With harmonic transition-state theory on r²SCAN+rVV10//rev-vdW-DF2, we obtain for the reaction Co(CO)$_3$(NO)* → Co(CO)$_3$* + NO* on Co/Si-terminated CoSi(100) precovered with 3.4 CO per nm² (lateral cell area: 1.17 nm²) (remark: the same calculation in rev-vdW-DF2 missed its lab check on clean surfaces' barriers; the barrier may be too high, as the path starts above the reactants' lowest state; the slab's lower magnetic state isn't used; may be too fast, as any rise to the separated fragments isn't counted) a log₁₀ of the reaction probability per gas-surface collision at 300 °C, without blocking by the layer of 0.0.
Calculations on the gas-phase reaction Hf(CH3O)(MeCp)2(CH3) + B(OH)(OSiH3)2 → Hf(OB(OSiH3)2)(CH3O)(MeCp)2 + CH4 (second reactant: a molecular model of boron's hydroxyl; surface modeled: silica) with ωB97X-D3(BJ) yield a first reactant's reacting Hf–C bond length of 2.27 Å, a BO_Mayer(Hf–C) of the reacting bond in reactant 1 of 1.07, a q(Hf) (Hirshfeld, reactant 1) of 0.56 e, a R_H–O (reacting bond in reactant 2) of 0.96 Å and a Mayer bond order of the reacting H-O bond in the second reactant of 0.91.
Calculations on Ge-Ge bond cleavage by F⁻ in the germanium cluster model Ge(OH)F$_2$-GeH$_3$ in water (3 extra explicit H2O, [etchant] = 1 M, associative pathway) with LC-ωPBE-D3(BJ)/SMD//B3LYP-D4 (remark: this method missed its lab check) yield a complexation free energy at 25 °C (reactant complex minus separated reactants) of 34.4 kJ/mol, a Gibbs energy of the first transition state relative to the separated reactants (Ge-F forms and Ge-O forms, 25 °C) of 94.6 kJ/mol, a relative Gibbs energy of intermediate 1 (adduct, 25 °C, separated reactants = 0) of 44.2 kJ/mol, a G$_{rel}$ of the second TS (Ge–Ge bond rupture, 25 °C, zero at the isolated reactants) of 161.1 kJ/mol, a Gibbs free energy change at 25 °C from the separated reactants to the second intermediate, with the bond broken and a new group bonded to the central atom of 139.5 kJ/mol and a relative free energy of TS3 (2 H transfers, 25 °C, isolated reactants = 0) of 137.6 kJ/mol.
With HSE06-D3(BJ)//r²SCAN+rVV10, we obtain for the reaction Si* + 2 BF3(g) → [2 B in Si's place, with 2 F adsorbed]* + SiF4(g) at a top Si atom (originally bonded to 4 O) on a-SiO$_2$ with 1.4 free OH/nm² (A = 1.45 nm² per surface cell) (remark: not checked against measurements; a state may be metastable; one patch of a glass that a learned potential made; the site is in a strained three-membered ring; the surface is metastable, as it has a lower form) a ΔE$_{rxn}$ of the conversion of -2.37 eV.
With rev-vdW-DF2 with HSE06 band edges, we obtain for the point defect Ba$_\text{Al}$ in ordered Sc$_{0.125}$Al$_{0.875}$N [Cm] (ordered alloy, Wyckoff position 2a, coordinated by 4 N at an average distance of 1.91 Å, chemical potentials referenced to the elemental phases) (remark: not converged with the cell's size; not checked against measurements) a formation energy for E$_F$ in the middle of the band gap of 5.36 eV and a ground-state defect charge for E$_F$ − E$_V$ = E$_g$/2 of -1 e.
With PBEsol on r²SCAN geometries, we obtain for Hf on Ti's site in amorphous TiSi (mean over sites) (remark: not checked against measurements; a learned potential made the glass) an E$_f$ of the substitutional defect relative to bulk Hf and bulk Ti of 0.03 eV.
With HSE06 ΔSCF, we obtain for a Ga atom (bonded to 4 O at 1.82 to 1.89 Å; 3.3 Å from the defect's centre; 0.5 Å into the amorphous Al2O3 from the interface) at an O vacancy with added 2 H (charge +4; 2.5 Å into the β-Ga2O3 from the interface) in a stack of amorphous Al$_2$O$_3$ layer on beta-Ga$_2$O$_3$($\bar{2}$01) (remark: atoms' shifts narrowly missed their lab check; one small model of the interface; the glass has partly ordered; includes a wider rearrangement of the stack; atoms move off their sites; the passivant doesn't stay bonded at the defect) a Ga 2p core-level shift relative to the same atom in the defect-free structure of 1.56 eV.
With r²SCAN+rVV10//rev-vdW-DF2, we obtain for the reaction Al(CH3CH(CH2)CH3)2(Cp)* → Al(CH3CH(CH2)CH3)(Cp)* + CH3CH(CH2)CH3* on Al-terminated D023-ZrAl3(110) (remark: the same calculation in rev-vdW-DF2 missed its lab check) a forward barrier E$_a$,fwd, referenced to the adsorbed reactant of 0.04 eV and an E$_{TS}$ relative to the gas-phase reactant of -1.30 eV.